Simulation summary

Ta2Ag (I4/mmm) | r2SCAN | density ρ: 14.73 g cm⁻³ | ⟨dNN⟩: 2.793 Å | unit-cell edge length a: 2.793 Å | c-axis length: 13.58 Å | average distance from the Ta site to its 12 nearest neighbors: 2.932 Å
Mg2LaTaO6 (C2/m) | r2SCAN | density ρ: 5.738 g cm⁻³ | ⟨dNN⟩: 2.008 Å | unit-cell edge length a: 10.91 Å | b: 5.345 Å | c-axis length: 5.204 Å | lattice parameter β (conventional cell): 117.7 deg
Mo3As (Pm-3n) | r2SCAN | density ρ: 10.01 g cm⁻³ | ⟨dNN⟩: 2.541 Å | unit-cell edge length a: 4.937 Å | average distance from the Mo site to its 14 nearest neighbors: 2.869 Å
ordered Sr0.8Ba0.2Te (I4/mmm) | r2SCAN | density ρ: 4.785 g cm⁻³ | ⟨dNN⟩: 3.349 Å | unit-cell edge length a: 4.802 Å | c-axis length: 33.88 Å | average distance from the Ba site to its 6 nearest neighbors: 3.424 Å